{"compound": "aqueous [La(SO4)2(H2O)7]⁻", "system": "capped square antiprismatic, singlet, ligand bound by 2 sulfuryl O; ligand, in any protonation state: sulfate", "method": "B3LYP-D4/C-PCM with no outer waters", "shortest bond length from La to the ligand's sulfuryl O [Å]": 2.528, "longest bond length from La to the ligand's sulfuryl O [Å]": 2.553, "minimum La–O(H2O) bond distance [Å]": 2.647, "maximum La–O distance to coordinated water [Å]": 2.699}